Simulation summary

According to GLLB-SC, erniggliite (Tl2As2SnS6) (+2.4% biaxial strain in the (0001) plane) has a hole mass (harmonic mean over directions) of 0.819 m_e.
According to optB88-vdW, In2ScYN4 (space group Cm) (+1.5% shear strain between [001] and [010]) (remark: doubtful) has a hole mass (harmonic mean over directions) of 0.585 m_e.
At the GFN1-xTB (tight binding) level, ordered W0.25Mo0.75S2 (space group Pmm2) (remark: doubtful: it relaxed to a cell whose proportions differ from the given one's by over 8%) shows a hole mass (harmonic mean over directions) of 0.942 m_e.
According to GLLB-SC, HgBeS2 (space group R3m) has a hole mass (harmonic mean over directions) of 0.464 m_e.
At the revPBE level, ZnCaO2 (space group P-6m2) shows a hole mass (harmonic mean over directions) of 1.179 m_e.
According to revTPSS, α-NaFeO2-type LiInSe2 (space group R-3m) (on the lattice of LiGdSe2) (remark: doubtful) has a hole mass (harmonic mean over directions) of 0.627 m_e.
At the vdW-DF-cx level, LiLa4AuO8 (space group Cmmm) shows a hole mass (harmonic mean over directions) of 1.176 m_e.
At the r2SCAN meta-GGA level, ordered W0.75Mo0.25O3 (space group Cm) (+1.2% uniaxial strain along [100]) (remark: doubtful) shows a hole mass (harmonic mean over directions) of 1.732 m_e.